{"formula": "am-InGaZnO₄", "case": "O atom (bonded to 2 Ga and 1 Zn; 2.53 Å from the defect) at interstitial H (charge -1; as H on metal; nearest metals Ga at 1.7 Å, Zn at 1.7 Å, Zn at 2.8 Å, Ga at 3.1 Å and Zn at 3.2 Å)", "xc": "r2SCAN meta-GGA", "remark": "such values missed their lab check; a learned potential made the glass; usually not the lowest form at this charge", "electric quadrupole coupling constant C_Q of the O-17 nucleus [MHz]": 6.36, "EFG asymmetry parameter η": 0.54}